Computed values

With r2SCAN+rVV10, we obtain for wurtzite AlN with 16.7% La on the cation sublattice ((0001) film, -3% biaxial strain, one Al40La8N48 SQS) a volume per cation of 22.73 Å^3, an axial ratio of 1.683, a ū (cell-averaged internal parameter) of 0.3737 and a mean in-plane stress (tensile positive) of -11.5 GPa.

With r2SCAN with semicore states, we obtain for an In atom (bonded to 6 O at 2.11 to 2.32 Å) in low-density amorphous InGaZnO4 (5.53 g/cm³) (defect-free, melt-quenched sample 1) (remark: such values missed their lab check, which had only other elements; a learned potential made the glass) a nuclear quadrupole interaction constant C_Q(¹¹⁵In) of -179 MHz.

Calculations on the band of the rock of CH3 bonded to C (mixed with the C-C stretch of CH3 bonded to C; rock of CH3 bonded to N; the lower in wavenumber of 2 such; 2 modes per cell) at the reacting site after the step O-H* + O-Hf(NEtMe)3* → (O)2Hf(NEtMe)2* + HNEtMe (earlier: Hf(NEtMe)4 binds at O-H and loses NEtMe as HNEtMe) on amorphous SiO2 surface with 4.1 OH groups per nm² (A_cell = 1.5 nm²) with rev-vdW-DF2 (remark: not checked against measurements; one small patch, and a learned potential made the glass; the product may have lower forms) yield a per-cell infrared absorption intensity for light polarized normal to the surface of 40 km/mol.

With ωB97X-D3(BJ), we obtain for the reactant complex of the gas-phase ligand exchange Ir(EtCp)(chd) + AlCl3 → Ir(chd)Cl + Al(EtCp)Cl2 (singlet; chd: 1,3-cyclohexadiene) a r_Al–C (bond formed during the reaction) of 2.22 Å and an Al-C Mayer bond order (bond formed by the reaction) of 0.51.

Calculations on a B atom (in B2H5; bonded to 4 H and B) of the adsorbed product of the step O-H* + B2H6 → O-B2H5* + H2 on hydroxylated α-Al2O3(0001) (15.3 bridging OH/nm²) (adsorbed at a surface density of 0.73 × 10¹⁴ per cm²) with PBEsol ΔSCF on r2SCAN+rVV10 geometries (remark: not checked against measurements; the product may have lower forms) yield a chemical shift ΔE_b of the boron 1s binding energy relative to boron bonded to 4 hydrogen atoms and to boron in B2H6 vapour of -2.88 eV.

With r2SCAN + Boltzmann transport with a constant mean free path, we obtain for InSe2Ta (space group P-6m2) (relaxed using the r2SCAN functional) (remark: this method missed its lab check; the lattice has imaginary phonons at 295 K in one or more functionals) a Hall carrier concentration n_H at 295 K (from the magnitude of the mean R_H) of 1.21 ×10²² cm⁻³ and a Hall mobility μ_H at 295 K per nanometer of mean free path of 2.27 cm²/Vs.

With transition-state theory on rev-vdW-DF2//r2SCAN+rVV10, we obtain for trimethylgallium adsorbed on a full inhibitor layer of butanethiol (bound by BuSH → C4H9S* + ½ H2; 5.9 per nm²), less one molecule per cell, on clean molybdenum (110) surface (1.54 nm² periodic slab, gas held at 10 Pa) (remark: not checked against measurements; with estimated vibrations) a log10(θ) at adsorption-desorption equilibrium for the intact molecule, 250 °C, reactions ignored of -9.4.

Calculations on N-site P at an a-type TED in GaN (space group P63mc) (Burgers vector 1/3⟨11-20⟩, line along [0001], glide plane (1-100), core structure: 5/7 ring, one defect per 10.4 Å of line) with DFT-r2SCAN yield a nearest-neighbor distance of P at the dislocation core, charge state +1 of 1.73 Å, a Löwdin atomic charge of P at the dislocation core (defect charge state +1) of 0.35 e, a Hirshfeld moment on the P atom at the dislocation core (q = +1) of 0.16 Bohr magnetons, a distance of the lowest-energy site from the dislocation core centre, charge state +1 of 0.5 Å and an excess Voronoi volume of its most stable site in the clean dislocation core, for charge state +1 of -3.5 %.

With optB88-vdW//rev-vdW-DF2, we obtain for the reaction Ru(dmpd)2(g) → Ru(s) + 17/2 C(s) + 11/2 CH4(g) (dmpd: 2,4-dimethylpentadienyl) (remark: this method missed its lab check, putting depositions too far uphill) a ZPE-uncorrected reaction energy (electronic energies only) of -5.76 eV, a ΔG at 200 °C with each gas at 1 bar of -8.85 eV, a ΔG at 300 °C with each gas at 1 bar of -9.42 eV and a ΔG at 400 °C with each gas at 1 bar of -9.97 eV.

With DFT-HSE06, we obtain for Hf0.5Zr0.5O2 (polar orthorhombic, Pca2_1) co-doped with Gd on 6.25% and Ce on 3.12% of cation sites, with charge-compensating vacancies on 1.56% of the O sublattice (fully relaxed, single Zr15Hf14Gd2CeO63 SQS) (remark: not checked against measurements) a mean electronic dielectric constant of 4.53.

Calculations on the reaction O-Sn(NMe2)3* + H2O → O-Sn(NMe2)2(OH)* + HNMe2 (co-reactant's ligand exchange; following O-H* + Sn(NMe2)4 → O-Sn(NMe2)3* + HNMe2; the grafted Sn is bonded to one O and one OH of the surface) on hydroxylated rutile SnO2(110) with 4.7 on-top OH and 4.7 bridging OH per square nanometre (lateral cell area of 1.29 nm²) with r2SCAN+rVV10 (remark: sensitive to the slab's thickness) yield a R(H-N) in the transition-state geometry, new bond of 1.31 Å, a R(Sn-O) in the transition-state geometry, new bond of 2.43 Å, a R(O-H) in the transition-state geometry, bond broken of 1.18 Å, a R(Sn-N) in the transition-state geometry, bond broken of 2.20 Å and a lower-bound estimate of the transition structure's imaginary frequency of 825 cm⁻¹.

Calculations on a layer of adsorbed Cl atoms on Si-terminated ZrSi2(021) (c < a < b setting) (lateral cell area: 0.92 nm²) with rev-vdW-DF2 (remark: the surface itself rearranges; lies above a mixture of thinner and denser layers in rev-vdW-DF2) yield a φ (coverage 7.6 nm⁻²) of 5.21 eV and an average Bader charge per adsorbate at a coverage of 7.6 nm⁻² of -0.70 e.

With B2GP-PLYP-D3(BJ)//ωB97X-D3(BJ), we obtain for gaseous AlEtCl2 (name: dichloro(ethyl)aluminium) a vertical ionisation energy (VIE) of 10.51 eV and an adiabatic ionization energy of 9.49 eV.

Calculations on C incorporated on the O sublattice in m-HfO2 (4-fold Hf-coordinated O site, mean distance 2.20 Å, total magnetic moment 0 μB for q = 0 and 1 μB for q = -1) with DFT-HSE06 (remark: one charge is never the lowest (negative U)) yield a charge-state transition level (0/-1) referenced to the VBM of 2.88 eV and a charge-state transition level (0/-1) under the CBM of 2.84 eV.

Calculations on the gas-phase reaction Ti(MeCp)(NMe2)3 → Ti(MeCp)(NMe2)2 + NMe2 with a collision-limit estimate on ωB97M-V//PBE0-D3(BJ) (remark: not checked against measurements; unsure, as CCSD(T) disagrees) yield a log10 of the upper limit to the high-pressure-limit rate constant (s⁻¹) at 200 °C of -7.9, a log10 of the upper limit to the high-pressure-limit rate constant (s⁻¹) at 300 °C of -3.0 and a log10 of the upper limit to the high-pressure-limit rate constant (s⁻¹) at 400 °C of 0.4.

With RPBE, we obtain for a threefold-coordinated As with a dangling bond, bonded to one As, one Ga and one In, near the interface of Al2O3 on the As-terminated In0.5Ga0.5As(001) surface (1.4 Å into the In0.5Ga0.5As from interface 2, the lower As-terminated (001) face of In0.5Ga0.5As against Al2O3, total charge 0, reaction: As-H → bare As + H in a nearby bond) (remark: one path at one site in one model; the bonds that change differ from those named; the reactants have a lower arrangement; not checked against measurements) an energy of the initial state relative to the neutral passivated site alone of 0.27 eV.

With B2GP-PLYP-D3(BJ)//ωB97X-D3(BJ), we obtain for gas-phase dissociative attachment (e + AlCl3(AsH3) → AsH3 + AlCl3⁻) (remark: not checked against measurements) a thermochemical threshold at 0 K of -0.61 eV.

With ωB97M-V//ωB97X-D3(BJ), we obtain for HfCl(NH2)3⁻(g) → HfCl(NH2)2(g) + NH2⁻(g) (remark: not checked against measurements; the ion is at best metastable; a dipole-bound anion wouldn't show in this basis) an energy change on dissociation at 0 K of 3.61 eV.

Calculations on the Ir vacancy on Si-terminated MnP-type IrSi(011) (ideal cut, lowest-energy termination) with PBEsol + transition-state theory with r2SCAN vibrations (remark: the same calculation in r2SCAN missed its lab check on pure metals' adatoms; the perfect crystal would probably distort at 0 K; a lower path may exist; the crystal distorts easily, so it may depend on the cell) yield a base-10 logarithm of the defect diffusion coefficient (cm²/s) across [100] at 300 °C of -23.5.

With ωB97M-V/SMD//B3LYP-D4, we obtain for InCl2(H2O)–SbH2 + H3O⁺(aq) (In–Sb acid hydrolysis, InSb cluster model) (reactants plus 3 explicit H2O, etchant conc. 1 M, hydrolysis route) (remark: this method missed its lab check; no saddle was found, so a constrained structure stands in for it; includes the metal's uptake of water; the metal may hold too few waters) an electronic energy of the second saddle point (In-Sb breaking) relative to the separated-reactant asymptote of -11.0 kJ mol⁻¹.

With DD-r2SCAN + one-dimensional multiphonon theory with HSE06 coupling, we obtain for Ru incorporated on the Zr sublattice in monoclinic O2Zr (total magnetic moment 1 μB for q = -3 and 0 μB for q = -4, metastable configuration at q = -3) (remark: one charge is never the lowest (negative U); a lower electronic state was found; the carrier changes its orbital on the way; one vibration describes it poorly; the repulsion is overstated; such values missed their lab check badly, and real capture can be far faster) a direct MPE electron capture cross section at 300 K (initial charge -3) of 1.7e-23 cm².

With ωB97M-V//ωB97X-D3(BJ), we obtain for the gas-phase dissociative ionization e⁻ + GeMe2F2 → GeMe2F + F⁺ + 2 e⁻ (remark: not checked against measurements) a thermochemical threshold at 0 K of 23.13 eV.

With DFT-HSE06, we obtain for C incorporated on the O sublattice in O3W (space group P21/c) (4e Wyckoff site, 2 W neighbours, mean distance 1.97 Å) (remark: this charge state isn't settled) a shortest C–O bond length, q = +6 of 1.27 Å, a magnitude of the C displacement from its lattice site for defect charge +6 of 2.50 Å, a shortest C–O bond length, q = +5 of 1.27 Å and a magnitude of the C displacement from its lattice site for defect charge +5 of 2.50 Å.

With r2SCAN-D4//ωB97X-D3(BJ), we obtain for the gas-phase dissociation HfF4(NCMe) → HfF3(NCMe) + F (NCMe: acetonitrile) (remark: not checked against measurements) a dissociation energy at 0 K of 6.32 eV.

Calculations on electron-induced heterolytic cleavage of an isolated N2H4 molecule into NH2⁺ and NH2⁻ ions (parent molecule: hydrazine) with ωB97M-V//ωB97X-D3(BJ) (remark: not checked against measurements) yield a thermochemical threshold at 0 K of 13.22 eV.

Calculations on the gas-phase reaction cyclo[CH(SiCl3)CHCHCHCH] → cyclo[C(SiCl2)CHCHCHCH] + HCl with ωB97M-V//PBE0-D3(BJ) (remark: this method missed its lab check on main-group barriers; the saddle lies below the separated products) yield an enthalpy barrier at 298 K for one step of 297.3 kJ mol⁻¹.

Calculations on polar Pca2₁ ZrO2 with cation-site fractions of 6.25% Si and 6.25% Ce (mechanically free, single Zr28Si2Ce2O64 SQS, monodomain, long axis as 1, polarization as 3, sign of P taken from the fluorite reference) with DFT-PBEsol (remark: not checked against measurements) yield a d33 of -3.1 pm/V, a d31 of -4.3 pm/V, a d32 of -3.8 pm/V, a d15 of -3.4 pm/V, a d24 of 27.5 pm/V and a substrate-clamped piezoelectric response d33,f along c of -5.36 pm/V.

Calculations on intergranular diffusion of Si along the Σ5 (210)[001] symmetrical tilt boundary in fcc Cu with DFT-PBEsol (remark: the same calculation in r2SCAN missed its lab check) yield an E_m of the substitutional Si–Cu vacancy pair along [001] of 0.67 eV, an E_m of the substitutional Si–Cu vacancy pair along [1-20] of 0.68 eV, a migration energy of the Si interstitial or interstitialcy along [001] of 0.63 eV and a migration energy of the Si interstitial or interstitialcy along [1-20] of 1.19 eV.

With a mean-field microkinetic model on RPBE//rev-vdW-DF2 (worse than guessing on published processes), we obtain for an AB-type thermal ALD process for Ru on Ru(0001) (A = Ru(acac)2(CO)2, B = O2) (doses: 10 Pa for 2 s then 100 Pa for 10 s, with 5 s purges, acac: acetylacetonate) (remark: this model missed its lab check; the model has no sink for the precursor's carbon, so any that stays limits growth; no growth of Ru, with solid RuO2 favoured; that may be false, as this functional puts deposition too far uphill) a net Ru growth per cycle at 100 °C of 0.00 atoms/nm², a net Ru growth per cycle at 200 °C of 0.00 atoms/nm² and a net Ru growth per cycle at 300 °C of 0.00 atoms/nm².

With RPBE on rescaled r2SCAN geometries, we obtain for a free-standing (010) nanofilm (thickness 1.24 nm) of Si2Ti (space group Fddd) (cell axes a, b, c in order of increasing length, atomic layers: 18, termination: Si on both faces, unrelaxed outermost Si–Ti interlayer spacing: 0.72 Å, temperature: 300 K, transport direction: [100]) (remark: not checked against measurements) a Sharvin conductance per unit width of 9.23 G₀/nm, a Sharvin conductance per unit area of 0.573 ×10¹⁵ S/m², a ballistic conductance per unit area relative to bulk of 0.866 and a CRTA conductivity divided by the bulk value at identical τ of 0.613.

With HSE06 on r2SCAN geometries, we obtain for an H atom (of a hydroxyl; nearest O at 0.979 and 1.87 Å; its O has In at 2.12 Å (which has 5 O), In at 2.31 Å (6 O)) at interstitial H (charge +1; as a hydroxyl; nearest metals In at 2.5 Å, Ga at 2.6 Å, In at 2.7 Å, In at 2.7 Å and In at 2.8 Å) in amorphous mixed oxide of indium, gallium and zinc in the atomic proportions 3:1:1 (remark: such values missed their lab check, which had only other elements; a learned potential made the glass) a ²H NMR quadrupolar coupling parameter C_Q of 0.251 MHz and a η_Q of 0.03.

With r2SCAN+rVV10, we obtain for pseudomorphic Cu on W(100) (remark: this method missed its lab check on wetting; the slab's magnetism may be an artefact) a ΔE per atom for adding monolayer 1 from unstrained bulk metal (< 0 for wetting) of -0.52 eV, a layer 2 addition energy per atom, relative to the equilibrium bulk metal of -0.26 eV, a layer 3 addition energy per atom, relative to the equilibrium bulk metal of 0.26 eV, an excess surface energy of the monolayer-covered substrate over the bare substrate, bulk-metal reference of -0.83 J/m², a binding energy per atom of the first monolayer relative to free atoms (positive = bound) of 4.65 eV and a burial energy per atom of the first monolayer, below the substrate's top layer of 1.61 eV.